Calculated properties

compound, symmetry, system, method, remark, result
stibnite (Sb2S3), -, "sulfur-site carbon, at the 4c position, 3 × Sb at ⟨d⟩ = 2.72 Å, Δμ = 0 for every species exchanged, relative to its elemental phase", rev-vdW-DF2 with HSE06 band edges, not checked against measurements, defect formation enthalpy with the Fermi energy at midgap 4.08 eV; equilibrium charge state for a mid-gap Fermi level -2 e
HfZrO4, No. 7, "hydrogen–tungsten defect pair (H(i)–W(Hf)), total magnetic moment 1 μB for q = +2 and 2 μB for q = +1, metastable configuration at q = +1", HSE, the pair isn't bound at some charges; such values missed their lab check, FWHM at 0 K of the luminescence from electron capture by a centre of charge +2 0.54 eV
cubic NiSi2, No. 225, "palladium diffusion by exchange with a vacancy, Si-site substitutional–vacancy pair, vacancy also on the Si site", PBEsol on r2SCAN geometries, "the same calculation in r2SCAN missed its lab check; a lower, disordered structure isn't counted; may not be converged with the cell's size", diffusion activation energy at constant vacancy concentration 1.99 eV
interstitial hydrogen in amorphous indium tungsten oxide (In:W = 14:1), -, "Fermi level at the conduction band edge, relative to ½H2", HISS, "a learned potential made the glass; not checked against measurements; single trapped electrons weren't searched, and may be lower in hybrids", "standard deviation over samples of the lowest formation energy among all sites, charge +1 0.20 eV; standard deviation of the per-sample minimum formation energy over sites for q = -1 (non-hydride configurations excluded at q = -1) 0.23 eV"
elementary step MoF5* + SiI3* → MoF4* + SiFI3* on Si-terminated Mo5Si3(110), -, -, optB88-vdW//rev-vdW-DF2, the same calculation in rev-vdW-DF2 missed its lab check, reaction barrier referenced to the separately adsorbed reactants 0.93 eV
transition state for gas-phase oxidative addition of HCl to IrH(PF3)3 to give IrH2Cl(PF3)3, -, on the singlet potential energy surface, ωB97X-D3(BJ), -, r(Cl–H) for the bond being broken 1.51 Å; Mayer bond index of the breaking Cl···H bond 0.54; length of the developing iridium–chlorine bond 2.55 Å; Mayer bond order (MBO) of the Ir–Cl bond being formed 0.41; length of the developing iridium–hydrogen bond 1.77 Å; Mayer bond order (MBO) of the Ir–H bond being formed 0.35
Si3N4 on the polar faces of Al0.25Ga0.75N, -, "N vacancy (charge +1; 2.3 Å into the amorphous Si3N4 from the interface at the N face (000-1) of Al0.25Ga0.75N; nearest its centre are H at 1.3 Å, N at 1.6 Å and Si at 1.8 Å) in a stack", PBEsol on HSE06 geometries, atoms' shifts narrowly missed their lab check; one small model of the interface; includes a wider rearrangement of the stack; a bond of the stack has broken; a lower structure may be missing, "defect-induced initial-state N 1s binding-energy shift for one atom 3.6 Å from the defect center (2nd highest value among 3 site types at that distance) 0.19 eV; defect-induced N 1s BE shift without final-state effects (one atom 3.6 Å from the defect center, maximum signed value of the 3 site types there) 1.65 eV"
cubic Zn4SeS3, No. 215, "selenium-site fluorine, ordered alloy, at the chemical-potential limit that minimizes the defect formation energy, μ_F = -3.9 eV and μ_Se = -1.7 eV referenced to the elements", r2SCAN with HSE06 band edges, not checked against measurements, "E_f(q = +1, EF = E_VBM) -0.48 eV; E_f(q = -1, EF = E_VBM) 4.19 eV; defect formation enthalpy with the Fermi energy at midgap 1.04 eV"
Ti5Si3, P63/mcm, "He trapped at a vacancy of Ti, the lowest of the inequivalent Ti sites, He next to 8 Ti and 6 Si", r²SCAN, -, minimum He-Ti distance 2.43 Å; minimum He-Si distance 2.63 Å; distance from He to the nearest ideal Ti lattice site (vacant) 0.00 Å
densified amorphous SiO2, -, "reaction Si-O + HCl → Si-Cl + H-O of one molecule with one Si-O bond, at one 1.63 Å bond picked as typical, with the attacked Si bonded to 4 O, and the leaving O to 2 Si at an angle of 124° to the bond, at the transition state", r2SCAN+rVV10, the glass is a bond-switching model; the attacked bond doesn't fully break, q_Bader(attacked Si) 3.20 e; net Bader charge on the departing O -1.56 e; net Bader charge on the reacting molecule's Cl -0.66 e; Bader charge of the transferred hydrogen 0.61 e
a single Sb adatom at a B step (with a triangular microfacet) of Pd(111), -, -, r2SCAN+rVV10, not checked against measurements; the slab's magnetism may be an artefact, "adsorption energy at the step foot, relative to the free atom (negative = bound) -5.483 eV"
"dehydrogenation of the ethyl ligand, Ru(C2H5)Cp(CO)2* → Ru(C2H4)Cp(CO)2* + H*, on Ru(10-15) bearing 8.9 NH per nm²", -, slab area 1.69 × 10⁻¹⁴ cm² per cell, optB88-vdW//rev-vdW-DF2, the same calculation in rev-vdW-DF2 missed its lab check on clean surfaces' barriers; it binds differently on the clean surface, difference in gas-referenced transition-state energy between the covered and clean surfaces (covered − clean) 1.40 eV
α-AlF3(01-12) at its fivefold site, -, "ligand transfer F* + Zn(C2H5)2 → C2H5* + ZnF(C2H5), which hands C2H5 to a top Al atom (originally bonded to 5 F), 1.92 nm² cell", HSE06-D3(BJ)//r2SCAN+rVV10, r2SCAN+rVV10 missed its lab check on barriers; a lower path may exist, "ΔE‡ relative to the adsorbed state 0.67 eV; ETS relative to the separated reactants -0.55 eV; barrier for the reverse step, starting from the adsorbed products 0.05 eV"
one additional He atom incorporated in an amorphous Ta36Si14N50 matrix, -, "in one cell, at the highest saddle of the easiest endless path, with nearby atoms Si 1.85, N 1.93, N 2.03, Si 2.11, Ta 2.63, Ta 2.69 Å away, without zero-point energy", RPBE on rescaled r2SCAN geometries, not checked against measurements; for H in metallic glasses such barriers are mostly above the measured ones; a learned potential made the glass, permeation activation energy per atom relative to He gas 2.77 eV
"hydroxylated α-Al2O3(0001), with 15.3 bridging OH per nm²", -, "band of the O-H stretch of hydrogen-bonded OH bonded to two Al (the higher in wavenumber of 2 such; 3 modes per cell) at the reacting site after the step O-H* + Si(nPr)Cl3 → O-Si(nPr)Cl2* + HCl, 1.4 nm² cell", rev-vdW-DF2, such values missed their lab check in r2SCAN+rVV10; the product may have lower forms, intensity-weighted ⟨ν̃_harm⟩ 3600 cm-1
"Mo(CO)6/chlorinated rutile-TiO2(110) (Cl_t 2.6 nm⁻², Cl_br 2.6 nm⁻²)", -, molecularly adsorbed at 0.87 per nm², r2SCAN+rVV10, not checked against measurements; depends on the slab's thickness, adsorption energy E_ads (negative = exothermic) -0.89 eV
monoclinic HfO2, P21/c, "Sn on Hf's site next to Sn on Hf's site, in its lowest form at each charge", HSE, not checked against measurements, "defect relaxation volume for q = 0 0.6 Å^3; dE_f/dε for biaxial strain in the (001) plane, tension positive, q = 0 67 meV/%; strain derivative of the defect formation energy under uniaxial tension along [100], charge state 0 2 meV/%"
bare Ir(111), -, "C atom (in C5H7O2; bonded to O and 2 C; one of 2 alike) of the adsorbed product of the step Cu(acac)2 → Cu(acac)* + acac*, coverage 0.98 per nm²", PBEsol ΔSCF on r2SCAN+rVV10 geometries, "its lab check passed, but had no case like this; the product may have lower forms", "binding energy of the C 1s photoemission line (zero at the Fermi level, calibrated using one measured line) 285.61 eV"
Mo, No. 229, "ordered alloy with Cu substituting for 1 of 16 Mo atoms, uncharged Mo15Cu ordered cell, symmetry Pm-3m, pulled along [100] under uniaxial stress", r²SCAN, -, strain energy at 12.5% tensile strain 183.7 meV/atom; strain energy at 13.8% tensile strain 211.5 meV/atom; strain energy at 15% tensile strain 238.3 meV/atom
"aqueous oxidation of the Si-H bond of Si-H at a corner of a ten-atom cage cut from silicon and capped with H, as on a (111) face (a cluster model of silicon) by peracetic acid with HF", -, "3 extra explicit H2O, preassociated etchant at 1 mol/L, concerted oxidation", ωB97M-V/SMD//B3LYP-D4, this method missed its lab check, ΔG of the reactant complex vs. separated reactants (25 °C) 23.2 kJ/mol; activation free energy ΔG‡ with respect to the isolated reactants for Si–H/O–O cleavage and Si–O/H–O formation with 2 H transferred at 25 °C 134.8 kJ/mol; Gibbs free energy of the product complex relative to the separated reactants at 25 °C -381.4 kJ/mol
cubic GaAs, -, "gallium-site iridium, charge 0, spin 1, about Cs symmetry, nucleus: Ga with 4 As at 2.45 to 2.47 Å, 4.04 Å from the atom with the most spin, mean of 3 alike", DD-PBE0 on HSE06 geometries, the ground state is unsure, net spin within the atom's Voronoi cell 0.032 electrons
diamond cubic Si, Fd-3m, "Ni on Si's site, charge -1, 1 unpaired electron, no free-carrier scattering", HSE06 (partly with r2SCAN force constants) + T-matrix and Boltzmann transport, "the same calculation in r2SCAN missed its lab check on dopants that give free carriers; leaves out scattering by the defect's spin or reorientation; rough, as its electronic state depends on the k-points", defect density required to reduce the lattice thermal conductivity by 10% at 300 K 6.1e+17 cm^-3; defect density required to reduce the lattice thermal conductivity by 50% at 300 K 1.4e+19 cm^-3
SiO2/Si(001) structure after nitridation, -, N atom (bonded to 3 Si at 1.72 to 1.76 Å; 2.7 Å from the defect's centre; 0.3 Å into the amorphous SiO2 from the interface) at a regular Si-Si bond with added NH (charge 0; 0.8 Å into the Si from the interface) in a stack, r2SCAN ΔSCF on HSE06 geometries, atoms' shifts narrowly missed their lab check; one small model of the interface, "N 1s peak position in binding energy (zero at the Si VBM, one-point experimental calibration) 397.25 eV"
non-crystalline In–Ga–Zn oxide with [In]:[Ga]:[Zn] = 2:1:3, -, "O atom (bonded to 4 Zn; 3.77 Å from the defect) at interstitial H (charge +1; as a hydroxyl; nearest metals Zn at 2.5 Å, Zn at 2.5 Å, Zn at 2.6 Å, In at 2.7 Å and In at 3.2 Å)", LAK on r2SCAN geometries, such values missed their lab check; a learned potential made the glass; includes a lasting rearrangement of the glass, ¹⁷O C_Q 1.39 MHz